Computed values

* gaseous Mo(CO)(N2), name: carbonyl(dinitrogen)molybdenum: ωB97M-V//ωB97X-D3(BJ) (remark: a ground state's spin is unsure) energy of the optimised cation relative to the vertically ionised molecule -0.36 eV
* gaseous GaCl2(AsH3), name: (arsine)dichlorogallium: ωB97M-V//ωB97X-D3(BJ) energy of the optimised cation relative to the vertically ionised molecule -1.31 eV, energy of the relaxed anion relative to the anion at the neutral geometry -1.10 eV
* gaseous TiBr3, name: titanium tribromide: ωB97M-V//ωB97X-D3(BJ) energy of the optimised cation relative to the vertically ionised molecule -0.26 eV, energy of the relaxed anion relative to the anion at the neutral geometry -0.44 eV
* gaseous Rh(hfac)(cod), name: (1,5-cyclooctadiene)(hexafluoroacetylacetonato)rhodium: ωB97M-V//ωB97X-D3(BJ) energy of the optimised cation relative to the vertically ionised molecule -0.27 eV, energy of the relaxed anion relative to the anion at the neutral geometry -0.37 eV